Calculated properties

1. Ca2RuBiO6 (C2/m, #12): HSE12 magnetic moment per atom 0.3 μB/atom
2. AuPd5Sn6 (P-3m1, #164): PET-OMat-S (machine-learned potential) lowest optical-branch frequency at the BZ center (negative for an imaginary mode) 40.07 cm⁻¹
3. InGaPSb (P2221), +1% biaxial strain in the (001) plane: r2SCAN unit-cell edge length a 6.075 Å, b 6.096 Å, unit-cell parameter c 5.926 Å, calculated density 5.104 g/cc, average distance from each atom to its closest neighbor 2.538 Å, min. Sb–1NN distance 2.648 Å
4. VCo5Ga6 (Immm, #71): MS-PBEl magnetic moment per atom 0.3 μB/atom
5. Ti3Co5Al2 (P4/mmm): PBEsol volume per atom 12 Å3/atom
6. NbTa5Mo6 (Immm), +1.8% shear strain between [001] and [010]: r2SCAN average distance from each atom to its closest neighbor 2.761 Å, min. Mo–1NN distance 2.758 Å, distance from molybdenum to the furthest atom in its first coordination sphere 2.818 Å
7. Co4Ni3Cu (P2/m, #10), -1% uniaxial strain parallel to [010]: EAM (force field) strain energy per atom 0.716 meV atom⁻¹, tension-positive uniaxial stress -2.112 GPa
8. FePt2Rh (I-4m2, #119): PBEsol M_orb for the most magnetic atomic species 0.056 μB
9. NbMo3S7Se (Cm): optB88-vdW DOS within ~0.4 eV of EF 0.301 states/eV per atom
10. hcp Hf (P63/mmc): PBEsol (remark: without LO-TO splitting) highest optical phonon frequency at Γ 105 cm⁻¹
11. GeSc2S2Te2 (Imm2): PBEsol (remark: doubtful: it includes the strain energy of another functional's geometry) enthalpy of formation -1.1 eV atom⁻¹
12. C20H16Br2 (P-1, #2), biaxially strained by +1.6% in the (001) plane: vdW-DF3-opt2 (remark: doubtful) electron band mass 1.92 m₀
13. MoNi7 (P-6m2): HISS elastic constant C33 418.5 GPa, elastic constant C44 58.13 GPa, νH 0.349, aggregate compressional wave velocity VP 6.020 km/s, speed of sound (shear waves, polycrystal) 2.899 km/s, Debye temperature derived from elastic moduli 438.9 K
14. Ni7Co (R-3m, #166), cell parameters taken from Mn7Co: LDA (remark: doubtful: a control may not isolate what it is meant to, or may not be quite as described) magnetic moment per atom 0.7 μB/atom
15. In2BiAs (P-4m2, #115): LDA incompressibility 47 GPa
16. FeNi2Se4 (C2/m, #12), ++− spin pattern: BLYP DOS within ~0.4 eV of EF 0.781 states/eV per atom, spin polarisation near the Fermi level -5.99 %, maximum local spin moment 1.204 μB